shandite-type Pb2Pd3S2, compare: structure by PBEsol against the same structure relaxed again → ΔE (PBEsol) with respect to the trial's reported lower-lying structure 9 meV per atom